Computed values

InGaAs2 (space group R-3m), (11-20) surface, 3.9 Å film | r²SCAN+SOC (remark: doubtful) | electronic DOS in a window of about ±0.2 eV centered on the Fermi energy: 0.224 states/eV per atom
Ta3Al intermetallic (space group Cmcm), (010) facet, film 9.5 angstroms in thickness | r2SCAN meta-GGA | electronic DOS in a window of about ±0.2 eV centered on the Fermi energy: 0.811 states/eV per atom
tantalum iron telluride TaFeTe2 (space group P3m1), nanosheet, 3L | HSE06+D3(BJ) (remark: doubtful: the cells may be in different spin or electronic states, so their differences needn't come from the stated change) | electronic DOS in a window of about ±0.2 eV centered on the Fermi energy: 0.152 states/eV per atom | electron spin polarization in an energy window around EF: 8.85 % | max. atomic spin moment ms: 2.278 Bohr magnetons
Zr4FeGa (space group P4/mcc), (110) surface, 13.7 Å film | DFT (PBEsol) | electronic DOS in a window of about ±0.2 eV centered on the Fermi energy: 1.109 states/eV per atom
WCo2Ni intermetallic (space group I4/mmm) | HSE06 hybrid DFT | electronic DOS in a window of about ±0.2 eV centered on the Fermi energy: 0.525 states/eV per atom | mean Fermi speed: 4.591 10⁵ m/s
Y4Au3Zn intermetallic (space group P4/mmm), (110) facet, film 5.0 angstroms in thickness | HSE12s | electronic DOS in a window of about ±0.2 eV centered on the Fermi energy: 0.891 states/eV per atom
Ti3Ru intermetallic (space group Immm) | DFT-LDA | electronic DOS in a window of about ±0.2 eV centered on the Fermi energy: 1.078 states/eV per atom | mean Fermi speed: 2.926 10⁵ m/s | Voigt–Reuss–Hill shear modulus: 77.09 GPa | isotropic Young's modulus in the Voigt–Reuss–Hill (VRH) scheme: 200.6 GPa | ν_VRH: 0.301 | isotropic aggregate VP: 6.267 km/s
iron rhodium selenide FeRhSe2 (space group P-4m2) | rev-vdW-DF2 | electronic DOS in a window of about ±0.2 eV centered on the Fermi energy: 0.440 states/eV per atom | mean Fermi speed: 4.018 10⁵ m/s
Ru2PtNiAl4 intermetallic (space group R-3m) | rev-vdW-DF2 | electronic DOS in a window of about ±0.2 eV centered on the Fermi energy: 0.399 states/eV per atom
CaPd4Ge2 (space group P42/mnm), (001) surface, 7.7 Å film | HSE06 hybrid DFT | electronic DOS in a window of about ±0.2 eV centered on the Fermi energy: 0.310 states/eV per atom
ScAuAg intermetallic (space group P4/nmm) | r2SCAN meta-GGA | electronic DOS in a window of about ±0.2 eV centered on the Fermi energy: 0.316 states/eV per atom
YPd2Ga intermetallic, film with its surfaces parallel to the (100) planes, film thickness ~7 Å | HSE06 hybrid DFT | electronic DOS in a window of about ±0.2 eV centered on the Fermi energy: 0.521 states/eV per atom
TiNi8 intermetallic (space group I4/mmm), (100) facet, film 11.1 angstroms in thickness | r2SCAN meta-GGA | electronic DOS in a window of about ±0.2 eV centered on the Fermi energy: 0.890 states/eV per atom | electron spin polarization in an energy window around EF: -67.10 % | max. atomic spin moment ms: 0.953 Bohr magnetons
Nb3W2Mo2 intermetallic (space group R-3m) | HISS | electronic DOS in a window of about ±0.2 eV centered on the Fermi energy: 0.489 states/eV per atom
Ti4Nb3 intermetallic (space group I4/mmm), (101) facet, film 9.7 angstroms in thickness | OFR2 | electronic DOS in a window of about ±0.2 eV centered on the Fermi energy: 1.581 states/eV per atom
YSc5S6 (space group C2/m), (010) surface, 16.5 Å film | DFT (PBEsol) | electronic DOS in a window of about ±0.2 eV centered on the Fermi energy: 0.462 states/eV per atom
palladium nickel germanide PdNi2Ge2 (space group Pm), (010) facet, film 12.9 angstroms in thickness | vdW-DF3-opt2 | electronic DOS in a window of about ±0.2 eV centered on the Fermi energy: 0.500 states/eV per atom
gold indium antimonide Au5In2Sb2 (space group P-3m1), (10-11) facet, film 13.7 angstroms in thickness | DFT (PBEsol) | electronic DOS in a window of about ±0.2 eV centered on the Fermi energy: 0.411 states/eV per atom
Mg3TiRh4 intermetallic (space group R-3m), (11-20) facet, film 10.9 angstroms in thickness | DFT (PBEsol) | electronic DOS in a window of about ±0.2 eV centered on the Fermi energy: 0.492 states/eV per atom
Sc2GaSn3 intermetallic (space group I4_1/amd), (001) facet, film 22.6 angstroms in thickness | r2SCAN meta-GGA | electronic DOS in a window of about ±0.2 eV centered on the Fermi energy: 0.513 states/eV per atom
BaAgGa3 intermetallic (space group I4mm), (100) facet, film 6.7 angstroms in thickness | HSE06 hybrid DFT (remark: doubtful) | electronic DOS in a window of about ±0.2 eV centered on the Fermi energy: 0.575 states/eV per atom
ScRhAu2 (space group I-4m2), (100) surface, 8.1 Å film | HSE06 hybrid DFT | electronic DOS in a window of about ±0.2 eV centered on the Fermi energy: 0.252 states/eV per atom
ScZrIn (space group P63/mmc), (10-10) surface, 4.3 Å film | r²SCAN+D3(BJ)-ATM (remark: doubtful: the cells may differ in a second way, such as a distortion that only some of them made, so their differences needn't come from the stated change) | electronic DOS in a window of about ±0.2 eV centered on the Fermi energy: 1.472 states/eV per atom
zirconium nickel silicide Zr3Ni4Si2 (space group P-62m) | r²SCAN+rVV10 | electronic DOS in a window of about ±0.2 eV centered on the Fermi energy: 0.853 states/eV per atom